Simulation summary

We ran GW (G0W0 from PBE) on tetragonal PbTiO3 (P4mm) and found that its theoretical bandgap energy is 3.58 eV.